Relaxed structures from a DFT study of an α-In2Se3-type monolayer of In2Se3

They can include metastable forms, forms that only their symmetry keeps from distorting, and reference structures, such as a clean host or a free molecule. Many lattices were held, and may come from another functional.

A free-standing sheet (2 In and 3 Se atoms), relaxed in r2SCAN+rVV10 with the lattice free:
5
Lattice="3.4999 -2.0207 0 3.447 1.929 0 0 0 21" pbc="T T F"
Se 5.625 -0.143 7.268
In 0.977 -0.148 8.584
Se 2.885 0.163 10.5
In 5.701 -0.05 12.416
Se 1.02 -0.036 13.732

A free-standing sheet (2 In and 3 Se atoms), relaxed in r2SCAN with the lattice free:
5
Lattice="3.5241 -2.0346 0 3.4654 1.9331 0 0 0 21" pbc="T T F"
Se 5.665 -0.153 7.266
In 0.987 -0.159 8.573
Se 2.88 0.173 10.5
In 5.745 -0.057 12.427
Se 1.031 -0.041 13.734

A free-standing sheet (2 In and 3 Se atoms), relaxed in r2SCAN:
5
Lattice="3.51 -2.0265 0 3.51 2.0265 0 0 0 21" pbc="T T F"
Se 5.73 -0.005 7.294
In 1.034 -0.058 8.576
Se 2.903 0.215 10.5
In 5.715 -0.056 12.424
Se 0.997 -0.096 13.706

A free-standing sheet (2 In and 3 Se atoms), relaxed in r2SCAN while held at one point of the path of reversal:
5
Lattice="3.51 -2.0265 0 3.51 2.0265 0 0 0 21" pbc="T T F"
Se 5.73 -0.006 7.299
In 1.033 -0.059 8.581
Se 2.903 0.216 10.504
In 5.716 -0.056 12.429
Se 0.998 -0.095 13.711

A free-standing sheet (2 In and 3 Se atoms), relaxed in PBEsol with the lattice free:
5
Lattice="3.4897 -2.0148 0 3.4364 1.9226 0 0 0 21" pbc="T T F"
Se 5.607 -0.142 7.277
In 0.971 -0.145 8.6
Se 2.887 0.156 10.5
In 5.68 -0.048 12.4
Se 1.016 -0.035 13.723

A free-standing sheet (2 In and 3 Se atoms), relaxed in LDA with the lattice free:
5
Lattice="3.4538 -1.9941 0 3.4048 1.909 0 0 0 21" pbc="T T F"
Se 5.551 -0.131 7.303
In 0.961 -0.134 8.621
Se 2.876 0.148 10.5
In 5.616 -0.047 12.379
Se 1 -0.035 13.697

A free-standing sheet (6 In and 9 Se atoms), loosely relaxed in r2SCAN+rVV10:
15
Lattice="10.473 -6.0466 0 3.491 2.0155 0 0 0 21" pbc="T T F"
Se 12.672 -4.137 7.273
Se 8.983 -2.183 7.337
Se 5.622 -0.165 7.276
In 7.887 -4.247 8.526
In 1.025 -0.173 8.55
In 4.421 -2.149 8.663
Se 10.336 -3.613 10.542
Se 6.418 -1.818 10.515
Se 2.882 0.082 10.467
In 12.377 -4.178 12.369
In 5.705 -0.003 12.395
In 9.354 -1.914 12.469
Se 0.777 -0.156 13.633
Se 8.17 -3.973 13.718
Se 4.494 -2.027 13.713

A free-standing sheet (4 In and 6 Se atoms), loosely relaxed in r2SCAN+rVV10:
10
Lattice="3.491 -2.0155 0 6.982 4.0311 0 0 0 21" pbc="T T F"
Se 4.766 0.54 7.318
Se 8.567 2.37 7.303
In 3.963 -1.657 8.576
In 7.07 0.589 8.594
Se 2.626 0.895 10.487
Se 6.461 2.715 10.478
In 4.886 0.354 12.393
In 8.298 2.414 12.419
Se 3.634 -1.561 13.694
Se 7.26 0.367 13.694
